{"formula": "Sr-Sc-Cu compound SrScCu2", "sg": "#123", "xc": "r2SCAN", "electronic density of states at the Fermi level N(EF) [per eV per atom]": 0.91}
{"formula": "Sr-Ag-Bi compound SrAg3Bi2", "sg": "#12", "xc": "r2SCAN+rVV10", "electronic density of states at the Fermi level N(EF) [per eV per atom]": 0.26}
{"formula": "full-Heusler SnNi2Lu", "xc": "r2SCAN", "electronic density of states at the Fermi level N(EF) [per eV per atom]": 0.59}
{"formula": "Ca-Mg-Zn compound Ca2MgZn2", "sg": "#65", "xc": "r2SCAN", "electronic density of states at the Fermi level N(EF) [per eV per atom]": 0.60}